Q: What does DFT-r2SCAN give for AuAg (Fd-3m) (remark: doubtful)?
A: The DOS within ~0.2 eV of EF is 0.286 states/eV per atom.